Simulation summary

formula  space group  functional  result
ThTl<sub>3</sub>  Pm-3m, no. 221  DFT (r2SCAN)  net magnetization 0.00 Bohr magnetons per atom
CuMg<sub>2</sub>InSe<sub>4</sub>  I-42m, no. 121  r²SCANh  heat of formation -1.05 eV/atom